Simulation summary

Task: estimate the rev-vdW-DF2//r2SCAN+rVV10 result for the reaction HF(g) → HF(surface, split or whole) on Si(110), with one H on each top Si atom, after adsorbing 1.6 HF per nm² (1.25 nm² cell) (remark: r2SCAN+rVV10 missed its lab check on metals; a rebuilt layer, which a real surface needn't reach).
Answer: mean ΔE$_{rxn}$ from 0.8 nm⁻² up to this coverage -1.29 eV